Compound, Symmetry, System, Method, Result
In2Ga2Se3Te, Pm, "sheet, 1 layer", HISS, calculated direct band gap 2.603 eV
CdHgZnSe3, "Cm, No. 8", "(010) surface plane, thickness t = 10.5 Å", HSE06, calculated direct band gap 1.821 eV
MnAlGe, Pnma, -, r2SCAN+rVV10, calculated direct band gap 0.888 eV
Cs2AgNbS4, "Fddd, No. 70", -, PBEsol, calculated direct band gap 2.321 eV
CaTiF6, C2/m, "(100) surface, 8.2 Å film", HSEsol, calculated direct band gap 7.041 eV
Sr2SnI6, "C2/m, No. 12", "freestanding sheet, 1 ML", HISS+SOC, calculated direct band gap 3.440 eV; harmonic average of the effective mass of holes over crystal directions 1.326 m₀
Sr2SnS3, "C2/c, No. 15", "(001) surface plane, thickness t = 7.9 Å", SG4, calculated direct band gap 2.099 eV
RbLiBr2, "Immm, No. 71", "(100) surface plane, thickness t = 6.4 Å", PBEsol+D3, calculated direct band gap 3.694 eV
Mg2Cd3S3Te2, R3m, "(11-20) surface, 6.4 Å film", SCAN+rVV10, calculated direct band gap 2.087 eV
SrCa2N2, "P-3m1, No. 164", "(11-20) surface plane, thickness t = 9.8 Å", PBEsol+D3, calculated direct band gap 0.863 eV
Pb4CdS3Se2, "I4mm, No. 107", "(100) surface plane, thickness t = 4.2 Å", HSE06, calculated direct band gap 2.505 eV
MgSn2O3, Pmm2, "sheet, 1 layer", HSE06+D3, calculated direct band gap 3.420 eV